Calculated properties

A zinc atom occupying a palladium lattice site (next to 11 Ag and 1 Pd) in Ag13Pd3 (Amm2, orthorhombic) (1-in-6 replacement) was studied in vdW-DF3-opt1 (remark: doubtful: it includes the strain energy of another functional's geometry), where its substitutional energy equals 0.09 eV. Within HSE06, an iridium atom occupying a tungsten lattice site in WAs2 (tungsten diarsenide) (C2/m, monoclinic) (1-in-12 replacement) is found to have a N(E) within ~0.4 eV of EF of 0.271 states/eV per atom.